| Compound | Space group | Case | Functional | Remark | Result | measured |
|---|---|---|---|---|---|---|
| Al3 Pt2 | I4/mmm, no. 139 | with the lattice vectors of Ru2Al3 | HSEsol | - | theoretical band gap 0.00 eV | - |
| Li2CaBr4 | C2/m | - | r²SCAN+D3(BJ)-ATM | without LO-TO splitting | highest zone-center phonon 365 cm⁻¹ | - |
| B1 Mg3 N3 | P6_3/mmc, no. 194 | +3% strain along the [1-100] axis, no transverse cell relaxation | GGA-PBEsol | - | energy relative to the unstrained cell 5.272 meV/atom; uniaxial stress, positive in tension 4.472 GPa | - |
| ordered Ta0.2Nb0.8N | P-6m2, no. 187 | - | PET-MAD-S 1.6 (machine-learned potential) | - | shear modulus (Hill average) 205.7 GPa; Young's modulus (Hill average) 491.8 GPa; elastic constant C11 510.2 GPa; elastic constant C12 140.8 GPa; elastic constant C13 113.8 GPa; elastic constant C33 676.4 GPa | - |
| zincblende BeS | F-43m, no. 216 | -2% uniaxial deformation along [001] | M06-SX | - | theoretical band gap 3.94 eV | unstrained BeS (F-43m): band gap = 5.5 eV |
| Be1 Mg7 Se8 | P3m1, no. 156 | - | GGA-PBEsol | - | hole mass (harmonic mean over directions) 0.527 m_e; shear modulus (Hill average) 16.76 GPa; Young's modulus (Hill average) 45.27 GPa; highest zone-centre vibration of the computed cell 454.3 cm⁻¹; energy of mixing from MgSe and BeSe in the P63mc structure 23.60 meV/atom; Poisson's ratio (Hill average) 0.351 | - |
| Cd1 F6 Rb1 Y1 | P312, no. 149 | - | GGA-PBEsol | without LO-TO splitting | highest zone-center phonon 445 cm⁻¹ | - |
| Cd1 O3 Sn1 Zn1 | P-3m1, no. 164 | - | r²SCAN+rVV10 | - | density of states within about 0.4 eV of the Fermi level 0.076 states/eV per atom | - |